First-principles data

Calculations on the recoil ejection of Si from the surface of bare silicon (100) with p(2×2) dimer buckling (kick along the outward normal to the Si atom, which has 4 Si-Si bonds to the surface and lies 1.46 Å below the highest atom, 1.18 nm² cell at 0 K) with RPBE on r²SCAN geometries (remark: the same calculation in r2SCAN missed its lab check on differences between elements' cohesive energies) yield a neutral Si removal energy at frozen geometry of 7.33 eV.